- NaPO2NH (space group R-3, No. 148): r2SCAN theoretical band gap 5.85 eV
- Sr16MoSi7O32 (space group P1), (100) surface: PBEsol surface energy γ 0.88 J m-2
- PtSnTe (space group P2_13, No. 198): HSE06 with spin-orbit coupling where it matters, averaged at 300 K, over all directions average effective mass of holes with the HSE06 hybrid functional 0.23 m₀
- MoSe2 (space group P6_3/mmc, No. 194), (0001) facet: r2SCAN+rVV10 electron affinity χ from a semilocal functional 4.23 eV, ionization potential (semilocal DFT) 4.99 eV
- cubic Ca3N2, (111) facet: r2SCAN IP 2.38 eV
- RuC4O4 (space group Ibam, No. 72), point defect B_{C}: r2SCAN+rVV10, against HSE06's band edges energy separation between the deepest defect level and the nearest band edge 1.02 eV, dopant acceptor level above the VBM 1.02 eV
- Cr5Si (space group P-3m1), (10-12) surface, no spin: PBEsol work function Φ 4.24 eV
- Ag2S (space group Cmcm, No. 63): r2SCAN shear modulus μ 9 GPa, elastic modulus 26 GPa
- Tb4PTe3 (space group Cmmm, No. 65): r2SCAN formation energy per atom -1.70 eV atom⁻¹
- 1T-Gd2CCl2: HSE06 theoretical smallest direct gap 1.47 eV
- Ge7WTe16 (space group I-4): r2SCAN+rVV10 formation energy per atom 0.04 eV atom⁻¹
- tetragonal LaBiOS2: r2SCAN+rVV10 density 6.26 g/cc, decomposition energy (negative if stable) -5 meV atom⁻¹, cohesive energy E_c 5.14 eV atom⁻¹
- TaPd6Ag (space group P4/mmm, No. 123), (113) facet: r2SCAN work function Φ 4.76 eV
- ordered HgSe0.875S0.125 (space group F-43m, No. 216): r2SCAN net magnetic moment μ 0.00 Bohr magnetons per atom
- InRuO4 (space group P2/c, No. 13), neutral point defect V_{O}: r2SCAN ΔM_tot per vacancy 0.32 Bohr magnetons
- C2O (space group Cmcm): r2SCAN+D4 formation energy per atom -0.25 eV atom⁻¹